thermal AB-cycle ALD of NiSi₂ (A = Ni(CH₂CHCH₂)₂, B = SiH₂I₂) on Si-terminated NiSi₂(111), doses: 10 Pa for 2 s then 100 Pa for 10 s, with 5 s purges by a mean-field microkinetic model on r2SCAN+rVV10//rev-vdW-DF2 (worse than guessing on published processes) (remark: this model missed its lab check; growth from the precursor alone may be false; the model has no sink for the precursor's carbon, so any that stays limits growth; saturation is unsure, as dense layers rebuild the surface; no growth of NiSi2, with solid C favoured; that may be false, as this functional puts deposition too far uphill; not yet steady) -> net Ni growth per cycle (200 °C) 0.040 atoms/nm², net Si growth per cycle (200 °C) 0.00 atoms/nm²
thermal NiSi ALD sequence NiCp(NO)/purge/SiH₃CH₃/purge on Ni/Si-terminated NiSi(111), doses: 10 Pa for 2 s then 100 Pa for 10 s, with 5 s purges by a mean-field microkinetic model on rev-vdW-DF2 (worse than guessing on published processes) (remark: this model missed its lab check; the model has no sink for the precursor's carbon, so any that stays limits growth; saturation is unsure, as dense layers rebuild the surface; no growth of NiSi, with solid SiO2 favoured; that may be false, as this functional puts deposition too far uphill) -> net Ni growth per cycle (400 °C) 0.00 atoms/nm², net Si growth per cycle (400 °C) 0.00 atoms/nm²
thermal ALD of Ni2Si on Ni-terminated δ-Ni2Si(100) (axes b < a < c) from Ni(Me-amd)2, then SiH4, then H2, doses: 10 Pa for 2 s then 100 Pa for 10 s then 100 Pa for 10 s, with 5 s purges, Me-amd: N,N'-dimethylacetamidinate by a mean-field microkinetic model on optB88-vdW//rev-vdW-DF2 (worse than guessing on published processes) (remark: this model missed its lab check; growth from the precursor alone may be false; the precursor already loosens a ligand as it lands; the model has no sink for the precursor's carbon, so any that stays limits growth; saturation is unsure, as dense layers rebuild the surface; unlimited, CVD-like growth from an endless supply of gas, off the film's composition, with solid C favoured) -> net Ni growth per cycle (400 °C) 130000 atoms/nm², net Si growth per cycle (400 °C) 270000 atoms/nm²